ZnNiPdCa2 in Imm2, pressurized to 10 GPa by r2SCAN-L => mean density of states in a window of roughly ±0.2 eV centred on EF 0.449 states/eV per atom
BaMgPO4F in C2/c by PBEsol => arithmetic mean of the Voigt and Reuss shear moduli 28.42 GPa, isotropic Young's modulus in the Voigt–Reuss–Hill (VRH) scheme 76.98 GPa, νH 0.354, longitudinal sound velocity vl (polycrystalline) 5.395 km/s, transverse elastic wave velocity in the polycrystal 2.564 km/s
Tl2RbKO2 in Cm, (010) biaxial strain, ε∥ = -2.4%, ε⊥ = 0 by TPSSh => calculated Eg^dir 2.446 eV
SnAlCuSe4 in I-4, +1% isotropic strain within the (001) plane by HSE06 => average volume per atom 25.7 A^3/atom
SnNbZr in I4/mmm, (110) biaxial strain, ε∥ = +3%, ε⊥ = 0 by r2SCAN => average nearest-neighbor distance 2.905 Å, shortest center-to-vertex distance in the Sn coordination polyhedron 2.927 Å, largest Sn–ligand distance in the first coordination shell 3.061 Å
V2Mg2I3Br5 in Cm by PET-OMat-S+D3(BJ) (machine-learned potential) (remark: not the ground state) => average volume per atom 28.2 A^3/atom
PtSnS4 in P3m1, m/n superlattice, m = 2, n = 2 by r2SCAN+D3(BJ) => mass density 5.833 g cm⁻³, average nearest-neighbor distance 2.474 Å, length of lattice vector a 3.594 Å, c-axis length 22.50 Å, average bond length from Sn to its 6 closest atoms 2.551 Å, average bond length from Pt to its 6 closest atoms 2.398 Å
AlAuPd2 in P4/mmm by MS-B86bl => enthalpy of formation -0.67 eV/atom
NbW2Si6 in Fmmm by optB88-vdW (remark: doubtful: it includes the strain energy of another functional's geometry) => enthalpy of formation -0.23 eV/atom
NiPdBaSi in R3m by HSE06 (remark: without LO-TO splitting) => highest phonon wavenumber at q = 0 (without LO–TO splitting) 301 cm⁻¹
CuAgBa2S4 in C2/m, in the Sr2AgCuS4 lattice by r2SCAN (remark: without LO-TO splitting) => highest phonon wavenumber at q = 0 (without LO–TO splitting) 360 cm⁻¹
Pt2YLa in Amm2, +1.6% isotropic strain within the (001) plane by LDA => calculated bandgap energy 0.00 eV
Ti3NbMoGa3 in P4mm by HSE06 => calculated bandgap energy 0.00 eV
Mg2Ag2Sr3P4 in P-3m1 by HSEsol => calculated Eg^dir 1.369 eV
GaTi2C in R3m by HSE06 => minimum optical phonon frequency ω_min at the Γ point (imaginary modes negative) 118.2 cm⁻¹
Lu3La5O12 in Pm by r2SCAN => mass density 8.087 g cm⁻³, average nearest-neighbor distance 2.321 Å, length of lattice vector a 6.150 Å, lattice constant b 3.459 Å, c-axis length 13.63 Å, β (conventional cell) 91.48 deg